We ran r2SCAN ΔSCF on HSE06 geometries on a Ga atom (bonded to 3 N at 1.89 to 1.91 Å and 1 Cl at 2.40 Å; bonded to the added Cl; 1.2 Å into the GaN from the interface at the Ga face (0001) of GaN) at a Ga dangling bond (backed by three N) with added Cl (charge +2; at the interface at the Ga face (0001) of GaN) in a stack of Al2SiO5-covered GaN(0001) (remark: atoms' shifts narrowly missed their lab check; one small model of the interface; includes a wider rearrangement of the stack; atoms move off their sites) and found that its core-level Ga 2p binding-energy shift (relative to the same atom without the defect) is 1.46 eV. We ran RPBE-D3//r2SCAN+rVV10 on BF3 adsorbed on Cl-terminated Si(111), with one Cl on each top Si atom (0.87 intact molecules per nm²) (remark: not checked against measurements) and found that its adsorption energy (negative if bound) is -0.12 eV. When a Si vacancy near the interface of SiO2 on 4H-SiC(1-100) (1.0 Å into the 4H-SiC from interface 1, at a site bonded to 3 C + 1 O) is calculated with HSE06 (remark: one site in one model; one charge is only metastable; includes a wider rearrangement of the stack; its rebonding leaves an atom further out short of a bond; not converged with the cell's size; this method missed its lab check), the transition level above valence band of 4H-SiC (-2/-3) is 3.77 eV, the transition level below conduction band of 4H-SiC (-2/-3) is -0.64 eV, the transition level above valence band of amorphous SiO2 (-2/-3) is 5.92 eV, the transition level below conduction band of amorphous SiO2 (-2/-3) is 1.55 eV, the transition level above valence band of 4H-SiC (-3/-4) is 3.48 eV and the transition level below conduction band of 4H-SiC (-3/-4) is -0.35 eV. We ran ωB97X-D3(BJ) on gaseous Nb(CF3)Cl4 (name: tetrachloro(trifluoromethyl)niobium) and found that its zero-point energy is 0.531 eV.